First-principles data

compound; system; method; remark; result
reaction Hf(NH2)CpCl* → HfCp(NH)Cl* + H* on Hf/N-terminated HfN(100); -; optB88-vdW//rev-vdW-DF2; "the same calculation in rev-vdW-DF2 missed its lab check; the barrier may be too low, as DFT didn't follow the whole path"; activation barrier from the adsorbed reactant 0.97 eV
initially bare β-Si3N4(10-10), then modified (2 N replaced by 3 O: 0.8 per nm²); recoil ejection of SiO from the surface, kick along the outward normal to the group SiO as a whole with ligands that it shared with its neighbours, which has 3 Si-N and 1 O-Si bonds to the surface and whose Si lies 1.21 Å below the highest atom, 1.32 nm² cell at 0 K, one trajectory after a recoil of 14.74 eV; r2SCAN molecular dynamics; -; "greatest force pulling the SiO back 9.62 eV/Å; rise of the SiO at the greatest force 0.71 Å; angle of its flight from the normal (as the SiO comes clear) 14 degrees; kinetic energy of its lateral motion (as the SiO comes clear) 0.07 eV; kinetic energy of its rotation and vibration (as the SiO comes clear) 0.20 eV; kinetic energy of the slab (as the SiO comes clear) 3.06 eV"